Calculated properties

| Formula | Symmetry | Case | Functional | Remark | Result |
|---|---|---|---|---|---|
| baddeleyite-type hafnium dioxide | - | point defect Bi_{Hf}, charge 0, spin 1/2, about C1 symmetry, nucleus: Bi with 7 O at 2.12 to 2.41 Å, part of the defect and with the most spin | HSE | this charge is never the stable one; the isotropic part lacks core polarization | isotropic hyperfine constant a_iso of bismuth-209 30217 MHz; anisotropic ²⁰⁹Bi hyperfine constant b (A∥ = a + 2b) 26.7 MHz |
| Nb | Im-3m | Li on Nb's site | r²SCAN | - | partial charge on lithium from Bader analysis 0.82 e; local magnetic moment on Li 0 Bohr magnetons; trace of the relaxation volume tensor -2.8 Å3; nearest Li–Nb separation 2.87 Å |
| tin-doped GaSb (F-43m) with a dopant concentration of 2.7×10²⁰ atoms/cm³ (1.56% of the gallium replaced) | - | periodic array of neutral dopants, at the undoped r2SCAN+rVV10 lattice, no spin-orbit coupling | LAK on r²SCAN geometries | the same calculation in HSE06 missed its lab check; the sampled k-points may miss some valleys | optical bandgap increase of the undoped host with as many excess electrons in a homogeneous neutralizing background 0.384 eV; electron optical mass in the jellium-doped pure host at equal carrier density 0.162 m_0; unscreened ω_p of the jellium-compensated pristine host at equal electron concentration 1.53 eV |
| NbAs | I41md | free-standing 1.13 nm thick (112) film, 10 atomic layers, unlike faces with the top one Nb-terminated, with 3.2 N atoms/nm² adsorbed in an ordered layer on the top face, 300 K, current along [1-10] | PBEsol + non-self-consistent spin-orbit coupling on rescaled r²SCAN geometries | not checked against measurements; functionals differ widely on its moments | ballistic conductance divided by width (G_b/W) 1.81 G₀/nm; ballistic conductance per unit cross-sectional area 0.125 ×10¹⁵ S/m²; ballistic conductance per unit area normalised by its bulk value 2.39; conductivity ratio σ/σ_bulk assuming equal, constant relaxation times 0.691 |
| diamond (carbon) | - | point defect Co_{C}, charge -1, spin 1, about C3v symmetry, nucleus: C with 4 C at 1.53 to 1.55 Å, 3.86 Å from the atom with the most spin, mean of 3 alike | r²SCAN on HSE06 geometries | - | net spin within the atom's Voronoi cell 0.010 electrons |
| anatase TiO2 | I41/amd | vanadium (V, which isn't a vacancy) on Ti's site, charge -1, spin 1, about C2v symmetry, nucleus: O with 3 Ti at 1.90 to 2.01 Å, 4.28 Å from the atom with the most spin, mean of 2 alike | PBEsol on HSE06 geometries | - | ¹⁷O Fermi contact term -0.91 MHz; anisotropic ¹⁷O hyperfine coupling constant b (A∥ = a + 2b) 0.06 MHz; quadrupolar coupling constant χ of oxygen-17 -0.77 MHz; net spin within the atom's Voronoi cell 0.001 electrons |
| cubic yttrium(III) oxide | - | diffusion of interstitial nickel, path: the lowest for long-range travel, charge 0 | r²SCAN | not checked against measurements | lowest principal value of the migration dipole tensor, P_saddle − ⟨P_ground⟩ with the ground state averaged over its orientations (positive when it dilates the lattice) -8.2 eV; intermediate principal value of the saddle-point elastic dipole tensor relative to the orientation-averaged ground state (positive = expansive) -3.6 eV; largest principal value of the saddle-point elastic dipole tensor relative to the orientationally averaged ground-state dipole tensor (positive for lattice expansion) 0.4 eV |
| the aqueous oxidation of the Si-B bond of SiH2(OH)-BH3⁻ (a cluster model of boron-doped silicon) by ClO⁻ | - | 3 further explicit waters, etchant at 1 mol/L, one-step oxidation | ωB97M-V/SMD//B3LYP-D4 | this method missed its lab check; continuum solvation is poor at so high a charge | electronic energy of the reactant complex relative to the isolated reactants -37.0 kJ mol⁻¹; electronic energy of the transition state relative to the separated reactants (Si-O forms, B-O forms, Si-B breaks and O-Cl breaks) 23.3 kJ/mol; electronic energy ΔE of the product complex referenced to the free reactants -526.5 kJ mol⁻¹ |
| CuInP2S6-type monolayer of CuGaP2S6 in its polar form | - | the polar form is taken with its dipole pointing up, doped by two symmetric gates, carriers at 300 K, atoms held fixed | r²SCAN+rVV10 | not checked against measurements; rough if the carriers fill a light pocket | Fermi level relative to the valence band maximum at a hole density of 10×10¹³ cm⁻² -96 meV; Fermi level relative to the valence band maximum at a hole density of 3×10¹³ cm⁻² -17 meV; Fermi level relative to the valence band maximum at a hole density of 1×10¹³ cm⁻² 19 meV; electron chemical potential referenced to the conduction band minimum (CBM) at n_2D = 1×10¹³ cm⁻² 65 meV; electron chemical potential referenced to the conduction band minimum (CBM) at n_2D = 3×10¹³ cm⁻² 175 meV |
| cubic zirconium mononitride | Fm-3m | hafnium diffusion by exchange with a vacancy, on Zr's site, paired with a vacancy of Zr | r²SCAN | this method missed its lab check | extrinsic diffusion activation energy (fixed vacancy concentration) 4.47 eV |
| Si-terminated ZrSi2(021) slab with Hf substituted at one Si site 5.3 Å below the surface | - | axes c < a < b | rev-vdW-DF2 | this method missed its lab check on pure metals | Hf_Si defect formation energy with chemical potentials from solid Hf and solid Si 2.23 eV |
| hydroxylated α-cristobalite SiO2(101) with 4.9 single silanols per nm² | - | reaction O-ZnCl* + Sb(SiMe3)3 → O-Zn(Sb(SiMe3)2)* + SiMe3Cl (ligand swap with a co-reactant; following O-H* + ZnCl2 → O-ZnCl* + HCl; the grafted Zn is bonded to one O and one OH of the surface), 1.63 nm² cell | r²SCAN+rVV10 | - | transition-state interatomic distance of the Zn–Sb bond made in the reaction 2.49 Å; transition-state interatomic distance of the Si–Cl bond made in the reaction 2.44 Å; TS bond length of the Sb–Si bond that is cleaved 3.06 Å; TS bond length of the Zn–Cl bond that is cleaved 2.62 Å; lower bound on the imaginary vibrational wavenumber of the transition state 113 cm^-1 |
| silicon | - | S_{Si}–Au_{Si} pair, charge +1, spin 1, about C3v symmetry, nucleus: Si with 3 Si at 2.33 to 2.34 Å and 1 Au at 2.40 Å, 2.4 Å from the atom with the most spin, mean of 3 alike | r²SCAN on HSE06 geometries | the ground state is unsure | net spin within the atom's Voronoi cell 0.247 electrons |
| step from cyclo[C(O)CH2CH2CHCHCH2CH2CH]* and O* (initial state) to cyclo[C(O)CH2CH2CCHCH2CH2CH]* and OH* (final state) on the Pt(111) facet | - | - | optB88-vdW//rev-vdW-DF2 | the same calculation in rev-vdW-DF2 missed its lab check | activation barrier with respect to the separately adsorbed reactants 1.16 eV |
| cubic ordered Ga0.25Al0.75P | P-43m | point defect Ar_{i}, an ordered alloy, with the pure elements as reservoirs | HSE | a lower state may be missing; not checked against measurements | formation energy ΔE_f with the Fermi level at the center of the bandgap 5.58 eV; stable charge state q at midgap E_F 0.00 e; charge-state +2 formation energy (E_F at the VB maximum) 4.08 eV; charge-state 0 formation energy (E_F at the VB maximum) 5.58 eV |
| amorphous In-Ga-Zn oxide (In:Ga:Zn = 2:1:3) | - | O atom (bonded to 1 Ga and 2 Zn at 1.82 to 1.92 Å), defect-free, quenched sample 7 | HSE06 on r²SCAN geometries | such values missed their lab check; a learned potential made the glass | ¹⁷O quadrupolar coupling constant C_Q -3.29 MHz |